| formula | space group | case | functional | computed band gap E_g [eV] |
|---|---|---|---|---|
| In4ScY3 | Im-3m | - | HSE12s | 0.00 |
| Al6CaEu2Ge6 | P-31m | -4.5% biaxial strain in the (0001) plane, other dimensions held | DFT (PBEsol) | 0.00 |